Simulation summary

Q: What does PBEsol give for tetragonal Pd₅IrAs (space group P4/mmm, No. 123) (remark: without LO-TO splitting)?
A: The ω_max(Γ) is 245 cm-1.

Q: What does r2SCAN give for cubic MnZrBa₂O₆ (space group Fm3̄m, No. 225) (remark: not the ground state)?
A: The maximum local spin moment is 2.638 μ_B.